First-principles data

Co [Fm-3m], substitutional-interstitial Mn-H pair (Mn on the Co site), periodic simulation cell of 108 sites by PBEsol on rescaled r²SCAN geometries (remark: not checked against measurements; only an order of magnitude, with no vibrational entropy) => equilibrium log₁₀[c_pair/(c_1 c_2)] in dilute solution at 100 °C (c_1 and c_2 for unpaired atoms, all concentrations per host atom) 1.7, equilibrium log₁₀[c_pair/(c_1 c_2)] in dilute solution at 400 °C (c_1 and c_2 for unpaired atoms, all concentrations per host atom) 1.4
Cu [Fm-3m], Rh-F complex formed by replacing two Cu atoms with one Rh and one F, periodic simulation cell of 108 sites by RPBE on rescaled r²SCAN geometries (remark: not checked against measurements; only an order of magnitude, with no vibrational entropy) => equilibrium log₁₀[c_pair/(c_1 c_2)] in dilute solution at 100 °C (c_1 and c_2 for unpaired atoms, all concentrations per host atom) 0.4, equilibrium log₁₀[c_pair/(c_1 c_2)] in dilute solution at 400 °C (c_1 and c_2 for unpaired atoms, all concentrations per host atom) 0.4